Computed values

Task: estimate the r²SCAN result for an O atom (neighbours Zn at 2.01 Å (which has 4 O), In at 2.11 Å (5 O), In at 2.11 Å (6 O); 2.48 Å from the defect) at an O vacancy holding one H (charge -1; as H on metal; the missing O was bonded to 3 In and 1 Zn; nearest metals Zn at 1.8 Å, In at 1.8 Å, In at 2.2 Å, Zn at 2.9 Å and In at 3.2 Å) in amorphous InZnO_x (In/Zn = 2/1) (remark: not checked against measurements; a learned potential made the glass; it may ionize in a larger cell; metals trap two of the electrons, and in HSE06 such forms are almost never as stable as charge +1; without the cell's charged background, about 0.2 eV higher per unit of positive charge; with the core hole its sign may differ).
Answer: initial-state O 1s core-level binding energy shift relative to the O average in the defect-free film -0.70 eV and O 1s BE shift (initial state only, same atom, defective minus pristine) -0.73 eV

Q: What does r²SCAN give for an O atom (bonded to 2 Ga and 2 Zn; 3.89 Å from the defect) at interstitial H (charge +1; as a hydroxyl; nearest metals Ga at 2.3 Å, Ga at 2.5 Å, Zn at 2.6 Å, In at 2.7 Å and Zn at 3.2 Å) in amorphous multicomponent oxide with In, Ga and Zn cations in a mole ratio of 2:2:1 (remark: not checked against measurements; a learned potential made the glass; without the cell's charged background, about 0.2 eV higher per unit of positive charge; with the core hole its sign may differ)?
A: The initial-state O 1s core-level binding energy shift relative to the O average in the defect-free film is 0.30 eV and the O 1s BE shift (initial state only, same atom, defective minus pristine) is 0.15 eV.

Task: estimate the r²SCAN result for an O atom (bonded to 3 In and 1 Ga; 3.44 Å from the defect) at interstitial H (charge -1; as H on metal; nearest metals Ga at 1.8 Å, In at 1.9 Å, In at 2.7 Å, Ga at 2.9 Å and Ga at 3.4 Å) in amorphous InGaO_x (In/Ga = 1/2) (remark: not checked against measurements; a learned potential made the glass; usually not the lowest form at this charge; without the cell's charged background, about 0.2 eV higher per unit of positive charge; with the core hole its sign may differ).
Answer: initial-state O 1s core-level binding energy shift relative to the O average in the defect-free film 0.30 eV and O 1s BE shift (initial state only, same atom, defective minus pristine) -0.01 eV

Task: estimate the r²SCAN result for an O atom (bonded to 2 In and 2 Zn; 2.98 Å from the defect) at interstitial H (charge +1; as a hydroxyl; nearest metals Zn at 2.2 Å, Zn at 2.6 Å, In at 2.6 Å, In at 2.7 Å and In at 2.8 Å) in amorphous multicomponent oxide with In, Ga and Zn cations in a mole ratio of 4:2:3 (remark: not checked against measurements; a learned potential made the glass; without the cell's charged background, about 0.2 eV higher per unit of positive charge; with the core hole its sign may differ).
Answer: initial-state O 1s core-level binding energy shift relative to the O average in the defect-free film 0.35 eV and O 1s BE shift (initial state only, same atom, defective minus pristine) 0.40 eV